DFT results

compound  symmetry  case  method  remark  result
CeTeCl(100)  #129  film 6.6 angstroms in thickness  PBEsol+D3(BJ)  -  electronic DOS in a window of about ±0.2 eV centered on the Fermi energy 4.561 states/eV per atom; spin polarisation near the Fermi level 98.72 %; maximum local spin moment 0.957 μ_B
hexagonal Pd2Ge  -  Bi atom occupying a Ge lattice site (Bi_{Ge}) (site 1 of 2), 5.56% Bi doping  DFT-r2SCAN  -  lattice constant a 6.749 angstrom; lattice parameter c 3.486 angstrom; average distance from the impurity site to the 9 nearest atoms 2.705 angstrom; ΔV_atom/V_atom 1.627 %
HfNb2VO8 (hafnium niobium vanadium oxide)  #65  N atom occupying an O lattice site (N_{O}) (next to 1 Hf and 2 Nb), 1 in every 16 substituted  WC  -  electronic DOS in a window of about ±0.4 eV centered on the Fermi energy 0.349 states/eV per atom; spin polarisation near the Fermi level 82.30 %; total spin moment per cell 4.992 μ_B; maximum local spin moment 1.952 μ_B
La4FeCo3Sn4N4  #121  -  PBEsol+DMFT  -  calculated bandgap energy 0.0 eV
intermetallic BaAgBi(100)  #129  film 12.4 angstroms in thickness  DFT-r2SCAN  -  VBM depth below vacuum 3.2 eV
MgLaPdSi2  I-4m2  -  DFT-r2SCAN  -  electronic DOS in a window of about ±0.2 eV centered on the Fermi energy 0.248 states/eV per atom
HfZrTiS2Se4  #2  -  DFT-r2SCAN  doubtful: it includes the strain energy of another functional's geometry  E_f -1.5 eV/atom
Pd2Ni2SnGe (palladium nickel tin germanide)  #2  -  DFT-PBEsol  -  E_f -0.4 eV/atom
Hf4RhCu  P4/mmm  Au substituting for Cu, 1 in 4  DFT-PBEsol  -  substitution energy E_sub -0.9 eV
CsRb4CuSb2 (cesium rubidium copper antimonide)  #166  -  DFT-PBEsol  -  E_f -0.3 eV/atom
NbCoGe  F-43m  W substituting for Nb, 1 in 8  DFT-r2SCAN  -  substitution energy E_sub 2.0 eV
Ge2Si5C  #8  B atom occupying a Si lattice site (B_{Si}) (site 4 of 5), 1 in every 30 substituted  DFT-r2SCAN  -  lattice constant a 9.218 angstrom; b-axis length 3.635 angstrom; lattice parameter c 8.887 angstrom; average distance from the impurity site to the 2 nearest atoms 1.875 angstrom; ΔV_atom/V_atom -1.483 %
intermetallic Ti2Ru4PtAl3(11-20)  #160  film 8.5 angstroms in thickness  PET-OMat-S (machine-learned potential)  -  surface formation energy 2.3 J/m²
CdAt2  C2/m  In substituting for Cd, 1 in 12  SCAN+rVV10  -  calculated maximum gap around the Fermi energy 0.925 eV; calculated highest occupied to lowest unoccupied eigenvalue gap 0.000 eV
intermetallic TaMo7  #123  neutral missing Mo atom (V_{Mo}) (site 1 of 4), 32-atom host supercell  DFT-HSE06  -  electronic DOS in a window of about ±0.4 eV centered on the Fermi energy 0.493 states/eV per atom
Ge5Si4C  #44  -  DFT-PBEsol  -  electronic DOS in a window of about ±0.4 eV centered on the Fermi energy 0.102 states/eV per atom
Cd3In2O6  R3m  Ga substituting for In (5-fold site), 1 in 6  DFT-HSE06  -  calculated maximum gap around the Fermi energy 1.461 eV; calculated highest occupied to lowest unoccupied eigenvalue gap 1.461 eV
BaIrNiAs2  I-4m2  (100) surface, 6.0 Å film  DFT-HSE06  -  E_vac − EF 3.4 eV
intermetallic RhAg8  #139  -  vdW-DF2  -  electronic DOS in a window of about ±0.2 eV centered on the Fermi energy 0.380 states/eV per atom
CdHg6SeTe4S2  #8  -  DFT-HSE06  -  E_f -0.3 eV/atom
intermetallic Ni4Au  #12  -  DFT-PBEsol  doubtful: it relaxed to a cell whose proportions differ from the given one's by over 8%  polycrystalline longitudinal sound velocity 5.037 km/s; shear sound speed (polycrystalline) 2.460 km/s; Debye temperature derived from elastic moduli 361.5 K
intermetallic TaMn4Zn  #216  neutral antisite Mn on the Zn sublattice (Mn_{Zn}), 24-atom host supercell, chemical potentials taken from the elemental phases  DFT-PBEsol  doubtful  defect formation enthalpy ΔHf -0.1 eV
intermetallic Ag3Al5  #10  neutral Al self-interstitial (Al_{i}), 32-atom host supercell  rev-vdW-DF2  -  electronic DOS in a window of about ±0.4 eV centered on the Fermi energy 0.295 states/eV per atom
InAlPSb(11-20)  #156  film 6.3 angstroms in thickness  DFT-HSE06  -  surface formation energy 0.5 J/m²
TiNbCAs  #164  N atom occupying a C lattice site (N_{C}) (next to 6 Nb), 1 in every 8 substituted  DFT-HSE06  -  substitution energy E_sub -0.4 eV
Rb2AuCuTe2 (rubidium gold copper telluride)  -  slab cut parallel to the (100) plane, slab thickness of about 8 Å, surface indexed in the ordered cell  HISS  -  conduction band minimum below the vacuum level 2.0 eV
intermetallic TiPt2(010)  #71  film 11.3 angstroms in thickness  DFT-PBEsol  -  E_vac − EF 4.6 eV
2H-niobium disulphide  -  Ge atom occupying a Nb lattice site (Ge_{Nb}), 1 in every 8 substituted  HISS  doubtful: the cells may differ in a second way, such as a distortion that only some of them made, so their differences needn't come from the stated change  electronic DOS in a window of about ±0.4 eV centered on the Fermi energy 0.369 states/eV per atom
La8As3PSe4  C2  -  PET-OMAD-S (machine-learned potential)  -  E_f -1.7 eV/atom
La5B2N4O2  P-1  neutral La vacancy (6-fold site), 26-atom cell  HSE12s  -  electronic DOS in a window of about ±0.4 eV centered on the Fermi energy 0.124 states/eV per atom
InAl3N3P  #6  neutral missing Al atom (V_{Al}) (site 1 of 3), 32-atom host supercell  M06-SX  -  calculated maximum gap around the Fermi energy 0.498 eV; calculated highest occupied to lowest unoccupied eigenvalue gap 0.378 eV; total spin moment per cell 1.001 μ_B; maximum local spin moment 0.574 μ_B
intermetallic Ti2Mo3  #166  vanadium atom occupying a Mo lattice site (8-fold site), 1 in every 21 substituted  DFT-r2SCAN  -  electronic DOS in a window of about ±0.4 eV centered on the Fermi energy 0.958 states/eV per atom; spin polarisation near the Fermi level -1.97 %; maximum local spin moment 1.657 μ_B